Formula, Symmetry, System, Functional, Remark, Result
Ga2MoO6, No. 13, -, DFT (r2SCAN), -, density 5.40 g/cc; ΔE vs. competing phases 46 meV/atom; E_coh 5.19 eV atom⁻¹
Ru2VO5, P2/c, -, r²SCAN+U, -, magnetic moment 0.0 Bohr magnetons per atom
FeMoSr, No. 74, -, DFT (r2SCAN), -, magnetic moment 0.0 Bohr magnetons per atom
CFMgSc, No. 186, -, DFT (r2SCAN), -, density 3.05 g/cc; ΔE vs. competing phases 95 meV/atom; E_coh 5.21 eV atom⁻¹
Al4B2Mo3, No. 12, -, DFT (r2SCAN), the magnetic order is undecided, magnetic moment 0.0 Bohr magnetons per atom
Mn3Si, Pm-3n, -, DFT (PBEsol), -, bulk modulus K 243 GPa
ordered In0.25Al0.75Bi, No. 215, -, r²SCAN+rVV10, with spin-orbit coupling, ΔE vs. competing phases 54 meV/atom
CrVO3, Ibca, -, r²SCAN+U, -, bulk modulus K 216 GPa
BiO5Y2, No. 4, -, r²SCAN+rVV10, -, magnetic moment 0.0 Bohr magnetons per atom
BCoO3, No. 167, -, hybrid DFT (HSE06), -, calculated E_g 3.3 eV
In3N5Y2, No. 157, -, DFT (r2SCAN), -, ΔE_f -0.8 eV atom⁻¹
FePdSi, No. 62, treated as non-magnetic, DFT (r2SCAN), -, ΔE_f -0.2 eV atom⁻¹
P4PtSi2, No. 143, -, r²SCAN+rVV10, -, atomic volume 19 Å3/atom
Fe6SbSr, No. 12, -, DFT (r2SCAN), -, maximum local moment m_max 3.01 Bohr magnetons; abs(P(E_F)) 59 %
CN2Ra(1 0 0) surface, No. 140, -, DFT (r2SCAN), -, surface energy γ 0.6 J m⁻²
FeO6RuTc, No. 5, -, "r²SCAN+U, by a search for non-collinear orders", -, total magnetization from a noncollinear calculation 5.00 μB per formula unit
Nb2O7Zr, No. 15, -, r²SCAN+rVV10, -, density 5.28 g/cc; ΔE vs. competing phases 23 meV/atom; E_coh 7.12 eV atom⁻¹
NiO5Zr2, No. 10, -, r²SCAN+U, -, atomic volume 13 Å3/atom
Au3SbSe4, No. 2, -, r²SCAN+rVV10, -, density 8.76 g/cc; ΔE vs. competing phases 43 meV/atom; E_coh 3.23 eV atom⁻¹
Zr5TiN2, C2, -, DFT (r2SCAN), -, atomic volume 18 Å3/atom
Mn2ScTi4, No. 139, -, DFT (r2SCAN), -, density 4.70 g/cc; ΔE vs. competing phases 49 meV/atom; E_coh 4.20 eV atom⁻¹; D(E_F) 0.70 per eV per atom
TiCr2Al, Fm-3m, "double counting: fixed, bands: pbesol, kelvin: 600", "PBEsol+DMFT at 600 K with a fixed double counting, paramagnetic", -, paramagnetic DMFT band gap 0.0 eV; maximum single-axis long-lived local moment of the paramagnetic phase from DMFT 2.50 Bohr magnetons; largest single-axis instantaneous local moment from dynamical mean-field theory 3.04 Bohr magnetons
Fe4O7Sr, No. 176, -, r²SCAN+U, -, maximum local moment m_max 3.95 Bohr magnetons; saturation magnetisation μ_0M_s 0.00 T; ferromagnetic stabilization energy relative to the lowest competing magnetic order -282 meV per magnetic atom
VSi6C6HS2, No. 156, -, DFT (r2SCAN), -, density 3.21 g/cc; ΔE vs. competing phases 78 meV/atom; E_coh 5.80 eV atom⁻¹; D(E_F) 0.10 per eV per atom